[DD-RSH-CAM] SnMoO₄ (space group P2₁3, cubic), +3% biaxial strain in the (001) plane, other dimensions held: calculated lowest direct bandgap = 5.006 eV
[PET-OMat-S (machine-learned potential)] Bi₂Ag₂RbNaK₂ (space group Pm, monoclinic): transverse sound velocity vt of the polycrystalline aggregate = 1.167 km s⁻¹, Debye temperature ΘD from the average sound velocity = 117.5 K
[vdW-DF2] Se (space group C2/m), at 4 GPa (remark: doubtful): avg. Fermi velocity vF = 3.735 10⁵ m/s
[r2SCAN] Ba2CuAuO4 (space group P4/mmm) (remark: doubtful): magnetization M = 0.07 μ_B/atom
[r2SCAN] TiZnF₆ (space group Fm3̄m, cubic), +3% biaxial strain in the (001) plane: static dielectric constant = 11.6
[HISS] LaYAg2Te4 (space group P21): effective mass of electrons = 0.52 mₑ
[PET-OMat-S (machine-learned potential)] CuRbTe (space group P6̄m2, hexagonal): cell volume per atom = 31.7 A^3/atom
[PBEsol] NbS (space group P6̄m2, hexagonal), -1% biaxial strain in the (10-10) plane: lowest zone-center optical phonon frequency (negative if imaginary) = 374.1 cm^-1
[PBEsol] Cu₂YLaO₄ (space group P3̄m1, trigonal): lowest zone-center optical phonon frequency (negative if imaginary) = 33.23 cm^-1
[HSE06] AgTi2As3 (space group P-4m2) (remark: without LO-TO splitting): maximum zone-center phonon frequency (no LO-TO splitting) = 264 cm^-1
[HSE06] NbNi4 (space group I4/m): density of electronic states g(E) within roughly 0.2 eV on either side of the Fermi level = 0.562 states/eV per atom, shear modulus (VRH average) = 75.52 GPa, Young's modulus (Voigt–Reuss–Hill average) = 203.5 GPa, stiffness matrix element C11 = 303.2 GPa, stiffness matrix element C12 = 168.6 GPa, stiffness matrix element C13 = 191.2 GPa
[mBEEF] Al₅GaSb₃As₃ (space group P3m1, trigonal): hole eff. mass (directional harmonic avg.) = 0.214 mₑ
[PBEsol] Zn₃LaCd₂ (space group P6/mmm, hexagonal): calculated E_gap = 0.00 eV
[GW (G0W0 from r2SCAN)] Ag4Au4Se3S (space group Cm): calculated E_gap = 1.34 eV
[HSE06] AlNaSe₂ (space group P3̄m1, trigonal) (remark: without LO-TO splitting): maximum zone-center phonon frequency (no LO-TO splitting) = 389 cm^-1
[r2SCAN] GaNaRb₂I₄ (space group P2/m, monoclinic): effective mass of electrons = 0.55 mₑ
[PBEsol] SnY₃As₄ (space group Pm3̄m, cubic): cell volume per atom = 24.0 A^3/atom
[HSE06] AlNi₂Mg (space group P6₃/mmc, hexagonal): enthalpy of formation = -0.35 eV atom⁻¹
[HSE06] AlLaSe₂ (space group P2₁/m, monoclinic): calculated E_gap = 1.24 eV
[rVV10] VS₂ (space group R3m, rhombohedral), -3.6% uniaxial strain along [1-100]: cell volume per atom = 17.5 A^3/atom
[r2SCAN] PdNiLaAs₂ (space group I4̄m2, tetragonal), +1.5% biaxial strain in the (110) plane, other dimensions held (remark: without LO-TO splitting): maximum zone-center phonon frequency (no LO-TO splitting) = 213 cm^-1
[r2SCAN] Au₂RhSc (space group P4/mmm, tetragonal): lattice constant a = 3.958 angstrom, c-axis length = 4.222 angstrom, density = 13.60 g cm⁻³, average nearest-neighbor distance ⟨dNN⟩ = 2.799 angstrom
[PBEsol] Cu₂AgMg (space group P4/mmm, tetragonal), on the lattice of MgRhCu2: bulk resistivity at room temperature = 3.1 μΩ-cm
[HSE06] MoWNb₂ (space group Cmm2, orthorhombic): density of electronic states g(E) within roughly 0.2 eV on either side of the Fermi level = 0.573 states/eV per atom, avg. Fermi velocity vF = 6.389 10⁵ m/s